Calculated properties

DFT (PBEsol) run on Sr2AgMg in Amm2 finished: E_f = -0.1 eV/atom
MACE-MPA-0 (machine-learned potential) run on bismuth dioxide in C2/c finished: E_f = -1.2 eV/atom